BiSb3Se2TeS3, ultrathin sheet; PET-OMAD-S (machine-learned potential); energy of mixing from BiSb3Se2Te4 and BiSb3Se2S4 as such sheets 5.306 meV/atom
BiSb3Se2Te3S, ultrathin sheet; PET-OMAD-S (machine-learned potential); energy of mixing from BiSb3Se2Te4 and BiSb3Se2S4 as such sheets 7.957 meV/atom